First-principles data

The (112̄0) facet of Ga₂Pd₂ScY (P3̄m1) (thickness t = 6.6 Å) was studied in DFT (r2SCAN), where its DOS within ~0.2 eV of EF equals 0.920 states/eV per atom.
The (100) facet of RhRu₃ (Imm2) (thickness t = 4.0 Å) was studied in HSEsol, where its DOS within ~0.2 eV of EF equals 1.008 states/eV per atom.
Within rev-vdW-DF2, HfCuGe2 (P4/nmm) is found to have a DOS within ~0.2 eV of EF of 0.385 states/eV per atom.
GaCu₂PtSc₄ (R3̄m) was studied in DFT-PBEsol, where its DOS within ~0.2 eV of EF equals 0.739 states/eV per atom, its polycrystalline shear modulus in the Voigt-Reuss-Hill approximation equals 44.75 GPa, its aggregate Young's modulus Y (VRH) equals 117.9 GPa, its single-crystal elastic constant C11 equals 176.2 GPa, its single-crystal elastic constant C12 equals 80.96 GPa and its single-crystal elastic constant C13 equals 64.70 GPa.